crystal & space group & system & theory & remark & result \\
\hline
CoCuSn3 & P63mc & - & MACE-MPA-0 (machine-learned potential) & - & VRH shear modulus G 31.68 GPa; Hill-averaged Young's modulus 83.86 GPa; highest Gamma-point phonon wavenumber of the calculated cell 191.3 cm-1; Cu2Sn3–Co2Sn3 mixing energy (P63/mmc endmembers as reference) -17.53 meV atom⁻¹; Voigt-Reuss-Hill Poisson ratio ν_VRH 0.324; longitudinal wave speed c_L in a polycrystal 3.896 km/s \\
Fe2CoSnN & P4/mmm & - & r2SCAN+rVV10 & - & density of states within about 0.4 eV of the Fermi energy 0.597 states/eV per atom; spin polarization ratio near the Fermi energy -33.81 %; largest on-site spin moment 2.259 μB \\
Hg3Zn5S8 & No. 6 & neutral mercury vacancy (site 1 of 3), 32-atom host supercell & DD-RSH-CAM & doubtful: the moment doesn't fit the electron count, so bands are partly filled on this k-mesh & calculated widest band gap in the vicinity of the Fermi level 1.471 eV; calculated ε(lowest unoccupied) − ε(highest occupied) 0.000 eV; net spin magnetisation per cell 1.5 μB; largest on-site spin moment 0.367 μB \\
WTiO4 & No. 4 & - & r2SCAN meta-GGA & - & atomic volume 9.9 Å³ per atom \\
B2 IrAl & - & bismuth substituting for aluminum, 1 of 16 replaced & r2SCAN+D3(BJ)-ATM & - & density of states within about 0.4 eV of the Fermi energy 0.499 states/eV per atom \\
CsKZnSn & No. 11 & germanium substituting for tin, 1 of 8 replaced & HSE06 hybrid DFT & - & calculated widest band gap in the vicinity of the Fermi level 0.557 eV; calculated ε(lowest unoccupied) − ε(highest occupied) 0.557 eV \\
Zr4NiGa & No. 97 & - & v2-sregTM & - & density of states within about 0.4 eV of the Fermi energy 1.087 states/eV per atom \\
InSb2Te4 & - & neutral indium vacancy in a sheet, 28-atom host supercell & r2SCAN meta-GGA & - & workfunction 4.52 eV \\
güggenite (MgCu2O3) & - & - & PBEsol+DMFT & - & maximum long-time d-shell magnetic moment in the paramagnetic phase 0.852 μB; largest unscreened (instantaneous) d-shell local moment 0.936 μB \\
BaOsF6 & No. 166 & - & GW (G0W0 from r2SCAN) & - & calculated bandgap 3.52 eV \\
Pb3Sn2S4Se(110) & No. 107 & 11.7 Å thick & DFT-LDA & - & valence band maximum below the vacuum level 4.30 eV \\
MnFeAlB2 & No. 12 & - & DFT (PBEsol) & - & density of states within about 0.4 eV of the Fermi energy 0.514 states/eV per atom; spin polarization ratio near the Fermi energy 25.52 %; largest on-site spin moment 1.047 μB; Mn2AlB2–Fe2AlB2 mixing energy (Cmmm endmembers as reference) 10.22 meV atom⁻¹ \\
La3Pd2CuIn3 & P-62m & (10-10) surface, 13.2 Å film & HSE06 hybrid DFT & - & calculated bandgap 0.00 eV \\
RhPt3Sb8(0001) & No. 148 & 3.7 Å thick & SOGGA & - & surface energy σ 0.78 J/m^2 \\
Ru2Si(001) & No. 12 & 5.4 Å thick & HSE06 hybrid DFT & doubtful: it includes the strain energy of another functional's geometry & surface energy σ 2.56 J/m^2 \\
ScAgTe2(11-20) & No. 164 & 10.4 Å thick & r2SCAN+D3(BJ)-ATM & - & EA 4.36 eV \\